Computed values

RPBE gives a dangling bond on an N atom bonded to three Ga, near Si3N4/polar-GaN interfaces (0.8 Å into the GaN from interface 2, the N face, (000-1), of GaN against Si3N4, total charge 0, reaction: N• + H2 → N-H + H) (remark: one path at one site in one model; not checked against measurements) a reaction energy for infinitely separated reactants and products of -0.06 eV.